When a sheet of GeS (-1.2% uniaxial strain in its plane, at right angles to a shortest lattice vector) is calculated with GGA-PBEsol, the lowest zone-center optical phonon frequency (negative if imaginary) is 82.82 1/cm.

We ran optB88-vdW on SiSn in P63mc (+1% biaxial strain in the (0001) plane) and found that its lowest zone-center optical phonon frequency (negative if imaginary) is 41.66 1/cm.